Simulation summary

| crystal | symmetry | method | remark | empirically predicted hardness HV [GPa] | longitudinal sound speed in the polycrystalline material [km s⁻¹] | aggregate shear-wave velocity VS [km s⁻¹] | Debye temperature from elastic constants [K] | measured |
|---|---|---|---|---|---|---|---|---|
| InSb (indium monoantimonide) | - | PET-OMat-S (machine-learned potential) | - | 2.471 | 3.320 | 1.744 | 175.0 | microindentation hardness = 225 kgf/mm² (zinc blende, 20 g load, PMT-3 microhardness tester), longitudinal speed of sound = 3.66 km/s (298 K), transverse speed of sound = 1.91 km/s (293 K), Debye temperature = 203 K |
| cubic Al₄PN₃ | P-43m | PBE | doubtful | 11.28 | 9.220 | 5.053 | 716.3 | - |
| cubic Sn₅C₃ | P-43m | r2SCAN | - | 6.383 | 4.771 | 2.562 | 312.3 | - |
| GaSb (gallium(III) antimonide) | - | MACE-MPA-0 (machine-learned potential) | - | 3.823 | 3.943 | 2.180 | 233.1 | Knoop hardness = 4.4 GPa, longitudinal speed of sound = 4.3 km/s, transverse speed of sound = 2.52 km/s, Debye temperature = 266 K (zincblende, 300 K) |
| zinc-blende germanium carbide | F-43m | PET-MAD-S 1.6+D3(BJ) (machine-learned potential) | - | 23.05 | 8.069 | 5.064 | 729.0 | - |
| In3GaSb4 | P-43m | PBE | - | 3.025 | 3.481 | 1.932 | 196.1 | - |
| zinc-blende indium mononitride | - | GFN1-xTB (tight binding) | - | 4.653 | 4.393 | 2.240 | 288.3 | InN (P63mc): Vickers hardness = 11.2 GPa, Debye temperature = 660 K (calorimetric, fit over narrow temperature range, heat capacity Debye fit) |
| alpha-Sn | Fd-3m | GFN1-xTB (tight binding) | - | 2.668 | 3.791 | 1.757 | 181.1 | Debye temperature = 210 K (gray); Sn (I41/amd): Vickers hardness = 7.2 kgf/mm², or 0.0706 GPa (polycrystal, 99.8% Sn, cast), transverse speed of sound = 1600 m/s (polycrystal); Sn (white, I41/amd): longitudinal speed of sound = 3.3 km/s (298 K) |